Calculations on a 2D form of ZrSn2S6 (P-31m, trigonal) (2 layers) with HSE06+D3 yield a calculated direct gap Eg,dir of 1.880 eV. Calculations on the (001) surface of HoNiGe2 (Cmcm, orthorhombic) (4.1 Å film) with PBEsol yield an electron work function of 4.20 eV. Calculations on the neutral point defect O_i in Ta4VN5 (P-6m2, hexagonal) (40-atom cell) with mTASK yield a density of states N(E) averaged over approximately EF ± 0.4 eV of 0.082 states/eV per atom. Calculations on HfZrPtAu (P4mm) with r²SCAN yield a density of states N(E) averaged over approximately EF ± 0.4 eV of 0.664 states/eV per atom, a Voigt–Reuss–Hill shear modulus of 63.24 GPa, a Young's modulus (Voigt–Reuss–Hill average) of 166.5 GPa, an elastic tensor component C11 of 205.0 GPa, an elastic tensor component C12 of 122.4 GPa and an elastic tensor component C13 of 121.9 GPa.